{"formula": "restructured a-SiO2 with F after substituting 2 F for each of 1.4 O atoms per nm²", "case": "reaction O(surface) + F2(g) → 2 F(surface) + 1/2 O2(g), cell area 1.45 nm²", "xc": "rev-vdW-DF2//r²SCAN+rVV10", "remark": "not checked against measurements; one patch of a glass that a learned potential made", "coverage-averaged reaction energy, 0 → this coverage [eV]": -4.13}
{"formula": "Si0.5Ge0.5(100)-(2×1), with one H on each dimer atom, after replacing 0.8 H per nm² by Br", "case": "reaction H(surface) + HBr(g) → Br(surface) + H2(g), 1.23 nm² cell", "xc": "HSE06//r²SCAN+rVV10", "remark": "r2SCAN+rVV10 missed its lab check on metals; one random arrangement of the alloy", "coverage-averaged reaction energy, 0 → this coverage [eV]": -0.72}